MGGAC predicts that Co$_7$Ir in P4/mmm, no. 123 has a net magnetic moment of 1.79 μB per atom.